Compound	Symmetry	Method	Remark	⟨vF⟩ [10⁵ m/s]
Nb1 Ta1 Zn2	P4/mmm, #123	MS0	doubtful	6.065